Computed values

Mn2(PO4)(P2O7) (P-1) by HSE06 → calculated band gap 1.82 eV
C11H13N3O8 (P-1) by r²SCAN with spin–orbit coupling → valence-band spin splitting 0.00 meV, k-linear spin-splitting coefficient of the valence band 0.00 eV Å, spin-orbit-induced spin splitting in the conduction band 0.00 meV, conduction-band spin-splitting coefficient α 0.00 eV Å
TlCr2Se4 (P2/m) by r²SCAN+rVV10 → mean Bader charge on thallium atoms 0.60 e, mean Bader charge on chromium atoms 1.23 e, mean Bader charge on selenium atoms -0.77 e
Eu5(BO3)3Cl (C2221) by HSE06 → calculated band gap 2.33 eV
Na8Bi2Te (Immm) by r²SCAN+rVV10 → electron mass parallel to the a-axis 0.087 m0, effective electron mass in the b direction 0.087 m0, electron effective mass me* along the c direction 0.11 m0
Cu3TeS4 (Pmn21) by r²SCAN → ε2 at 3 eV excluding the intraband (Drude) term 6.6, ε2 at 5 eV excluding the intraband (Drude) term 2.9
Cs3OBr (P63/mmc) by r²SCAN+rVV10 → hole eff. mass (ab plane) 11 m0, hole mass parallel to the c-axis 12 m0
MgCrSi2O6 (P21/c) by r²SCAN+U shifted to the HSE06 gap → direct-transition absorption onset at α = 1 × 10⁴ cm⁻¹ 3.34 eV, calculated onset energy in excess of the band gap Eg 0.07 eV, direct-transition absorption onset at α = 10 × 10⁴ cm⁻¹ 6.55 eV, direct absorption coefficient at 589 nm 0.00 per μm, ideal solar cell efficiency for a 0.5 μm thick absorber with direct absorption only 1.1 %